AlZnRhIr in F-43m, No. 216 by PBEsol → average volume per atom 13.2 Å³ per atom